LAK run on Al3P2As (P1), neutral Al interstitial, 24-atom cell, from the pure elements (remark: doubtful: it includes the strain energy of another functional's geometry) finished: ΔEf = 4.75 eV
PBE+D3(BJ) run on trigonal In2Ga2Se3Te (P3m1, #156), germanium replacing gallium (site 1 of 2), 12.5% Ge doping (remark: doubtful: the moment doesn't fit the electron count, so bands are partly filled on this k-mesh) finished: net μ_spin per cell = 0.667 Bohr magnetons, largest on-site spin moment = 0.107 Bohr magnetons
PBEsol run on Bi5SbTe2Se7, atomically thin sheet finished: valence band maximum below the vacuum level = 5.71 eV
LDA run on tetragonal CuAuSn intermetallic (I4/mmm, #139), (0 0 1) face, d_slab = 19.2 Å (remark: doubtful) finished: electronic DOS in a window of about ±0.2 eV centered on the Fermi energy = 0.343 states/eV per atom
PET-OMat-S (machine-learned potential) run on monoclinic CaGa2C2 (calcium gallium carbide) (P2/m, #10) finished: volume per atom = 14.9 Å^3/atom
PBE run on monoclinic Ga2Al2SnO8 (gallium aluminum tin oxide) (C2/m, #12), phosphorus replacing oxygen (next to 2 Al and 1 Sn), 4.17% P doping finished: calculated largest energy gap near the Fermi level = 1.146 eV, calculated HOMO-LUMO gap = 1.146 eV
PBE run on NiAuSn8 (C222) finished: wavenumber of the lowest-lying optical phonon at the Brillouin zone centre (negative if imaginary) = 39.09 cm^-1
PBE run on cubic Ga4P3N (P-43m, #215) finished: volume per atom = 18.3 Å^3/atom